orthorhombic Mg3Co2O7 in Cmc2_1, no. 36 was studied in hybrid DFT (HSE06), where its theoretical least direct gap equals 1.67 eV.

Within r2SCAN+rVV10 shifted to the HSE06 gap, triclinic C8H8N2O in P-1, no. 2 is found to have an onset of direct absorption at 1 per μm of 3.67 eV, a theoretical onset above band gap of 0.24 eV, an onset of direct absorption at 10 per μm of 3.81 eV, a direct absorption at 589 nm of 0.00 per μm and an efficiency of an ideal solar cell 0.5 μm thick by direct absorption of 0.6 %.